Within r2SCAN, LuSbO4 (I41/a) is found to have a lowest q = 0 optical phonon frequency ν_opt (minus sign if imaginary) of 67.17 cm^-1.